Simulation summary

Task: estimate the r2SCAN meta-GGA result for CsPd2Sn [Pmmn].
Answer: ρ 6.46 g/cm^3, formation energy ΔE_cp relative to the most competing phases 14 meV atom⁻¹, atomization energy per atom 3.44 eV atom⁻¹ and density of states at the Fermi energy 0.43 per eV per atom